Computed values

With HSE06+D3(BJ), we obtain for Pt3VSe4Te4 (space group P3m1, trigonal) (NM calculation) a calculated bandgap of 0.00 eV. With HSE06, we obtain for ZnHgCdTe3 (space group I4mm, tetragonal) (under an applied pressure of 1 GPa) a calculated bandgap of 0.00 eV. Calculations on AuLaSe2 (space group Pnnm, orthorhombic) with HSE06 yield a calculated bandgap of 2.31 eV. Calculations on VNiO4 (space group Imma, orthorhombic) (+2.4% (001) biaxial strain) with HSE06 yield a calculated bandgap of 1.38 eV. With r²SCAN, we obtain for HgLiCsF6 (space group P312, trigonal) a calculated bandgap of 0.00 eV. With r²SCAN, we obtain for Al7Cu2Pt5 (space group Cmmm, orthorhombic) (constrained to the Ni5Cu2Al7 lattice) a calculated bandgap of 0.00 eV. Calculations on Si5Ge6C (space group P3m1, trigonal) with SOGGA11-X (remark: doubtful) yield a calculated bandgap of 0.88 eV. With r²SCAN, we obtain for AlZnMg2 (space group P63/mmc, hexagonal) a calculated bandgap of 0.00 eV.